First-principles data

compound  space group  system  method  remark  result  experiment
platinum silver oxide (Pt3AgO)  P2/m, monoclinic  -  r2SCAN meta-GGA  -  mass density 16.03 g/cc; energy above the convex hull of competing phases 48 meV per atom; atomisation energy per atom 4.74 eV atom⁻¹; density of states at the Fermi level 0.72 per eV per atom  -
BaTcO3  Pm-3m  u: 4.0, j: 0.53, double counting: following, bands: r2scan, kelvin: 600  r2SCAN+DMFT at 600 K with U = 4 eV and J = 0.53 eV, paramagnetic  -  largest PM-state long-lived site magnetic moment along one axis calculated with DMFT 2.36 Bohr magnetons; largest DMFT instantaneous local moment m_inst along the spin quantisation axis 2.65 Bohr magnetons  -
tantalum diarsenide (TaAs2)  P2_1/c, monoclinic  -  r2SCAN meta-GGA  -  mass density 9.09 g/cc; energy above the convex hull of competing phases 434 meV per atom; atomisation energy per atom 4.67 eV atom⁻¹; density of states at the Fermi level 0.64 per eV per atom  TaAs2 (NbAs2 type, C2/m): density 10.34 g/cm³ (X-ray density, X-ray diffraction)
dicobalt boride (Co2B)  Fddd, orthorhombic  -  r2SCAN meta-GGA  -  magnetization μ_0M (r2SCAN) 1.24 T  -
barium cobalt iron nitride (Ba4CoFeN4)  P4/mmm, tetragonal  -  r2SCAN meta-GGA  the magnetic order is undecided  magnetic moment per atom 0.5 μB per atom  -
strontium gold bismuth arsenide (Sr2Au2BiAs)  Pmma, orthorhombic  -  r2SCAN+rVV10  -  computed energy gap 0.0 eV  -
TiPt6In intermetallic  Fm-3m, cubic  -  derived from ABINIT (r2SCAN) and from the RPA on formation and cohesion (on r2SCAN's orbitals)  -  abs(ΔEf(RPA) − ΔEf(DFT)) 0.01 eV atom⁻¹  -
thallium silver mercury telluride (Tl4Ag2Hg5Te8)  P-1, triclinic  -  DFT (PBEsol)  -  V/N 30 Å3/atom  -